Simulation summary

We ran HSE06 on In2PAs (space group R-3m) and found that its calculated minimum direct band gap is 0.898 eV.